Computed values

Calculations on tetragonal B2Rh5SbSc2 (P4/mbm) with GGA-PBEsol yield a volume of 13.6 Å³ per atom.